DFT results

Li3Ag2HgAt6 (P31m, trigonal), in the unit cell of Li3Ag2AuAt6 by HSE06 -> density of states within about 0.4 eV of the Fermi level 0.225 states/eV per atom
Mn2BiS (C2/m, monoclinic) by HSE06 -> density of states within about 0.4 eV of the Fermi level 0.197 states/eV per atom, spin polarisation near the Fermi level 1.44 %, largest spin moment on one atom 4.570 μB